Computed values

| crystal | space group | case | functional | remark | result |
|---|---|---|---|---|---|
| sphalerite ZnTe | - | Ni in an interstitial position (Ni_i), with the pure elements as reservoirs | r2SCAN+rVV10 with HSE06 band edges | a lower state may be missing; not checked against measurements | formation energy ΔEf with the Fermi level at the center of the bandgap 1.77 eV; stable charge state q at midgap EF 0.00 e |
| tetragonal HfO2 | - | In-on-Hf substitution (InHf), with the pure elements as reservoirs | r2SCAN with HSE06 band edges | not checked against measurements | formation energy ΔEf with the Fermi level at the center of the bandgap 5.88 eV; stable charge state q at midgap EF -1 e |
| cubic ZnSe | - | P-on-Se substitution (PSe), with the pure elements as reservoirs | hybrid DFT (HSE06) | not checked against measurements | formation energy ΔEf with the Fermi level at the center of the bandgap 1.68 eV; stable charge state q at midgap EF -1 e; energy of formation for net charge 0 with the electron chemical potential at the VBM 2.47 eV; energy of formation for net charge -1 with the electron chemical potential at the VBM 2.89 eV |
| 2H-AlN | - | P in an interstitial position (P_i), with the pure elements as reservoirs | rev-vdW-DF2 with HSE06 band edges | a lower state may be missing; not checked against measurements | formation energy ΔEf with the Fermi level at the center of the bandgap 7.86 eV; stable charge state q at midgap EF 0.00 e |
| Si2CN4 | Aea2 | S on N's site, on the 8b site with 1 C neighbours at a mean 1.21 Å, with the pure elements as reservoirs | rev-vdW-DF2 with HSE06 band edges | not converged with the cell's size; not checked against measurements | formation energy ΔEf with the Fermi level at the center of the bandgap 2.41 eV; stable charge state q at midgap EF 0.00 e |
| Y3Al5O12 garnet | - | Hf-on-Y substitution (HfY), with the pure elements as reservoirs | rev-vdW-DF2 with HSE06 band edges | not checked against measurements | formation energy ΔEf with the Fermi level at the center of the bandgap 0.32 eV; stable charge state q at midgap EF 1 e |
| tetragonal PbTiO3 | P4mm | Ta on Pb's site, with the pure elements as reservoirs | rev-vdW-DF2 with HSE06 band edges | not checked against measurements | formation energy ΔEf with the Fermi level at the center of the bandgap -2.73 eV; stable charge state q at midgap EF 3 e |
| rhombohedral ZnInGaO4 | R3m, no. 160 | H-on-O substitution (HO), on the 3a site with 1 Ga + 3 Zn neighbours at a mean 1.98 Å, with the pure elements as reservoirs | r2SCAN with HSE06 band edges | not checked against measurements | formation energy ΔEf with the Fermi level at the center of the bandgap 2.31 eV; stable charge state q at midgap EF 1 e |
| 2H-MoSe2 | - | Na in an interstitial position (Na_i), with the pure elements as reservoirs | rev-vdW-DF2 with HSE06 band edges | a lower state may be missing; not checked against measurements | formation energy ΔEf with the Fermi level at the center of the bandgap 0.01 eV; stable charge state q at midgap EF 1 e |
| monoclinic ordered In0.125Al0.875N | Cm, no. 8 | O in an interstitial position (O_i), an ordered alloy, with the pure elements as reservoirs | hybrid DFT (HSE06) | a lower state may be missing; not checked against measurements | formation energy ΔEf with the Fermi level at the center of the bandgap 0.81 eV; stable charge state q at midgap EF 0.00 e; energy of formation for net charge +1 with the electron chemical potential at the VBM -0.48 eV; energy of formation for net charge 0 with the electron chemical potential at the VBM 0.81 eV; energy of formation for net charge -2 with the electron chemical potential at the VBM 6.67 eV |
| c-BN | - | Y-on-B substitution (YB), with the pure elements as reservoirs | rev-vdW-DF2 with HSE06 band edges | not converged with the cell's size; not checked against measurements | formation energy ΔEf with the Fermi level at the center of the bandgap 9.70 eV; stable charge state q at midgap EF 0.00 e |
| 3C-SiC | F-43m, no. 216 | Mo-on-Si substitution (MoSi), with the pure elements as reservoirs | rev-vdW-DF2 with HSE06 band edges | not checked against measurements | formation energy ΔEf with the Fermi level at the center of the bandgap 3.76 eV; stable charge state q at midgap EF 1 e |
| orthorhombic ordered Hf0.5Zr0.5O2 | Cmmm, no. 65 | B in an interstitial position (B_i), with the pure elements as reservoirs | hybrid DFT (HSE06) | a lower state may be missing; not checked against measurements | formation energy ΔEf with the Fermi level at the center of the bandgap -1.79 eV; stable charge state q at midgap EF 3 e; energy of formation for net charge +3 with the electron chemical potential at the VBM -9.77 eV; energy of formation for net charge -3 with the electron chemical potential at the VBM 17.97 eV |
| LiNbO3-type LiTaO3 | - | Mo in an interstitial position (Mo_i), with the pure elements as reservoirs | r2SCAN with HSE06 band edges | a lower state may be missing; an unsure finite-size correction; the guest may have taken a host atom's site; not checked against measurements | formation energy ΔEf with the Fermi level at the center of the bandgap -1.07 eV; stable charge state q at midgap EF 5 e |
| wurtzite GaN | - | As in an interstitial position (As_i), with the pure elements as reservoirs | rev-vdW-DF2 with HSE06 band edges | a lower state may be missing; not checked against measurements | formation energy ΔEf with the Fermi level at the center of the bandgap 7.72 eV; stable charge state q at midgap EF 1 e |
| zeta-Nb2O5 | - | P in an interstitial position (P_i), with the pure elements as reservoirs | r2SCAN with HSE06 band edges | a lower state may be missing; an unsure finite-size correction; not checked against measurements | formation energy ΔEf with the Fermi level at the center of the bandgap -4.25 eV; stable charge state q at midgap EF 5 e |
| diamond-cubic Ge | - | substitutional Ca dopant (CaGe), with the pure elements as reservoirs | r2SCAN with HSE06 band edges | an unsure finite-size correction; not converged with the cell's size; not checked against measurements | formation energy ΔEf with the Fermi level at the center of the bandgap 1.59 eV; stable charge state q at midgap EF -2 e |
| alpha-SnO | P4/nmm, no. 129 | Ru-on-Sn substitution (RuSn), with the pure elements as reservoirs | hybrid DFT (HSE06) | an unsure finite-size correction; a hybrid suits this metal reservoir poorly; not checked against measurements | formation energy ΔEf with the Fermi level at the center of the bandgap 2.39 eV; stable charge state q at midgap EF 0.00 e; energy of formation for net charge 0 with the electron chemical potential at the VBM 2.39 eV |
| wurtzite CdS | P6_3mc, no. 186 | Hf-on-Cd substitution (HfCd), with the pure elements as reservoirs | hybrid DFT (HSE06) | a hybrid suits this metal reservoir poorly; not checked against measurements | formation energy ΔEf with the Fermi level at the center of the bandgap -2.04 eV; stable charge state q at midgap EF 2 e; energy of formation for net charge +2 with the electron chemical potential at the VBM -4.26 eV |
| wurtzite BeO | - | Mo in an interstitial position (Mo_i), with the pure elements as reservoirs | r2SCAN with HSE06 band edges | a lower state may be missing; not checked against measurements | formation energy ΔEf with the Fermi level at the center of the bandgap 12.94 eV; stable charge state q at midgap EF 1 e |
| 2H-WSe2 | - | C-on-Se substitution (CSe), with the pure elements as reservoirs | rev-vdW-DF2 with HSE06 band edges | not checked against measurements | formation energy ΔEf with the Fermi level at the center of the bandgap 3.04 eV; stable charge state q at midgap EF 0.00 e |
| sinoite (Si2ON2) | - | Co in an interstitial position (Co_i), with the pure elements as reservoirs | rev-vdW-DF2 with HSE06 band edges | a lower state may be missing; not checked against measurements | formation energy ΔEf with the Fermi level at the center of the bandgap 3.58 eV; stable charge state q at midgap EF 1 e |
| MgAl2O4 spinel | Fd-3m, no. 227 | B-on-Al substitution (BAl), with the pure elements as reservoirs | r2SCAN with HSE06 band edges | not checked against measurements | formation energy ΔEf with the Fermi level at the center of the bandgap 4.50 eV; stable charge state q at midgap EF 0.00 e |
| tetragonal ordered Ge0.25Si0.75 | P-4m2, no. 115 | B-on-Ge substitution (BGe), an ordered alloy, with the pure elements as reservoirs | rev-vdW-DF2 with HSE06 band edges | not checked against measurements | formation energy ΔEf with the Fermi level at the center of the bandgap 0.31 eV; stable charge state q at midgap EF -1 e |